DFT results

[PBE+D3(BJ)] rhombohedral GeCr2SiTe6 (R3, #146), atomically thin sheet, 3L: electron affinity = 4.58 eV